Crystal, System, Method, Remark, Stable charge state q for E_F anywhere in the Si0.5Ge0.5 band gap [e]
P on Ge's site near the interface of pseudomorphic Si0.5Ge0.5 on Si(001), "d_int = 3.5 Å (in Si0.5Ge0.5, from interface #1)", HSE06, one site in one model; shallow levels aren't counted, 1
SiO2 on Si0.5Ge0.5(001) strained to Si, "Si dangling bond (backed by two Si and one Ge, a centre of the Pb family) with N in place of the Si near the interface, 0.9 Å into the Si0.5Ge0.5 from interface 1", HSE06, one site in one model; shallow levels aren't counted, 0.00